Calculated properties

We ran spin-polarized r2SCAN+rVV10 on geometries relaxed without spin on an orthorhombic (Pca2_1) Hf₀.₅Zr₀.₅O₂(001) ferroelectric capacitor with Ti-terminated TiN(111) electrodes at zero bias (8 cation planes thick, ordered alloy, rock-salt TiN strained to fit the film, abrupt single-domain model, polarization counted from cubic fluorite, with 1/2 O removed and 1/2 N added for each outermost cation at its top interface) (remark: not checked against measurements) and found that its Eup − E_down per unit area is -0.13 J m-2.